First-principles data

Formula & Space group & Case & Method & net magnetic moment μ [μ_B/atom] \\
\hline
(001)-oriented CrBr2 surface & P42/mnm & d_slab = 5.6 Å & vdW-DF2 & 1.3 \\
MnGeCl4 & C2/m & nanosheet, 1L & HSE06 & 0.8 \\
NbCo3 & - & (0001) film, about 14 Å thick, with Cu for the outermost Co & HSE06 & 0.3 \\
KCeSe4 & P4/nbm & (100) surface, 6.3 Å film & GGA-PBEsol & 0.2 \\
Fe2Au4Pd3 & C2/m & - & HSE06 & 0.8 \\
SrCoAsO6 & P312 & (11-20) surface, 4.9 Å film & PBEsol+U & 0.2 \\
(110)-oriented Ta3Mo2Fe surface & P4/mmm & d_slab = 8.9 Å & TM & 0.1 \\
(110)-oriented FeCo3Ga2 surface & P4/mmm & d_slab = 4.0 Å & GGA-PBEsol & 1.0 \\